DFT results

Formula	Case	Functional	Isotropic ¹H hyperfine coupling a [MHz]	Axial ¹H hyperfine coupling b (A∥ = a + 2b) [MHz]	Net spin on the atom (in its Voronoi cell) [electrons]
4H-SiC	complex formed by an interstitial hydrogen atom and a carbon antisite on the silicon site, 4H polytype, charge 0, spin 1/2, on the hexagonal site of Si, about Cs symmetry, nucleus: H with 1 C at 1.09 Å, part of the defect, 1.65 Å from the atom with the most spin	DD-PBE0 on HSE06 geometries	-24.7	22.1	0.053
α-quartz SiO$_{2}$	complex formed by an interstitial hydrogen atom and carbon at the oxygen position, charge 0, spin 1/2, about C1 symmetry, nucleus: H with 1 C at 1.08 Å, part of the defect, 1.08 Å from the atom with the most spin	DD-PBE0 on HSE06 geometries	-59.3	-18.2	0.068